r²SCAN+rVV10 with HSE06 band edges run on CrSBr(001) deposited on InP(110) finished: valence band offset Ev(CrSBr) − Ev(InP) = -1.06 eV, conduction band offset Ec(CrSBr) − Ec(InP) = -0.708 eV
r²SCAN+rVV10 run on Ta2Te3(20-1)/Ru(0001) finished: interface separation energy = 1.59 J/m^2, shortest interfacial contact distance = 2.57 angstrom, contact potential difference Φ(Ta2Te3) − Φ(Ru) = -0.264 eV
a dielectric-dependent hybrid with spin–orbit coupling run on SrSn0.75Ge0.25O3/PbTiO3 heterojunction, pseudomorphic on K0.5Ag0.5Ta0.75Sb0.25O3(001) (remark: this method failed a lab check: barrier for electrons) finished: conduction band offset Ec(PbTiO3) − Ec(SrSn0.75Ge0.25O3) = -0.00582 eV
r²SCAN+rVV10 with HSE06 band edges run on MgO(100) deposited on BaGeO3(001) finished: valence band offset Ev(MgO) − Ev(BaGeO3) = 1.18 eV, conduction band offset Ec(MgO) − Ec(BaGeO3) = 2.37 eV
r²SCAN+rVV10 run on Nb5Se4 in I4/m finished: Wad on Zn(0001) (r²SCAN+rVV10) = 0.97 J/m^2, excess energy per unit area of the interface with zinc (0001) at the r²SCAN+rVV10 level = 0.46 J/m^2, r2SCAN+rVV10 wetting ratio with Zn(0001) = 0.818
r²SCAN+rVV10 run on P21/c Sr2B2O5(001) on I-42d CuInS2(110), fit 2 finished: interface separation energy = 1.06 J/m^2, shortest interfacial contact distance = 2.10 angstrom, interface dipole potential step ΔV = -2.42 eV
HSE06 with spin–orbit coupling run on InGaAs (68.75% In)/InAlAs (6.25% In) heterojunction, pseudomorphic on In0.5Al0.5As(001) finished: conduction band offset Ec(In0.0625Al0.9375As) − Ec(In0.6875Ga0.3125As) = 0.778 eV, valence band offset Ev(In0.6875Ga0.3125As) − Ev(In0.0625Al0.9375As) = 0.417 eV, computed band gap of In0.6875Ga0.3125As = 0.479 eV, computed band gap of In0.0625Al0.9375As = 1.67 eV
r²SCAN+rVV10 run on LaRh2(100)/Sr3BiN(100), coincidence cell 2 (remark: this method failed a lab check: work of separation) finished: interface separation energy = 1.90 J/m^2
r²SCAN+rVV10 with HSE06 band edges run on HoTl(110)/ZnTe(110) (remark: this method failed a lab check: a barrier's change between two metals on one substrate; 4f levels left out) finished: Ec − EF at the interface = 0.917 eV, EF − Ev at the interface = 1.12 eV
r²SCAN+rVV10 run on monolayer MoSe2 on NiAl(110) finished: work of adhesion W_adh for rigid separation = 0.743 J/m^2, interlayer distance = 2.49 angstrom, contact work function = 4.90 eV, change in E_vac after adding the 2D layer = -0.423 eV
r²SCAN+rVV10 with HSE06 band edges run on HfB2(10-11)/InSb(110) (remark: this method failed a lab check: a barrier's change between two metals on one substrate) finished: Ec − EF at the interface = -0.388 eV, EF − Ev at the interface = 0.477 eV
r²SCAN+rVV10 run on Be(10-10)/Ca4As2O(001), coincidence cell 2 finished: shortest interfacial contact distance = 2.41 angstrom, interface dipole potential step ΔV = 1.78 eV